formula	symmetry	theory	mean Fermi velocity [10⁵ m/s]	elastic constant C44 [GPa]
B2 IrAl	Pm-3m	DFT (r2SCAN)	4.198	143.2